Simulation summary

| compound | space group | method | electronic density of states near the Fermi level (within about 0.2 eV) [states/eV per atom] | directionally averaged bare plasma frequency [eV] | intraband plasma frequency ωp (E ∥ ab) [eV] | Drude plasma frequency for light polarized along c [eV] | direction-averaged ρλ [10⁻¹⁶ Ω m²] | ρλ figure of merit for basal-plane transport [10⁻¹⁶ Ω m²] |
|---|---|---|---|---|---|---|---|---|
| Al2LaPtGa | I4mm | r²SCAN | 0.461 | 4.373 | 4.709 | 3.609 | 15.29 | 13.36 |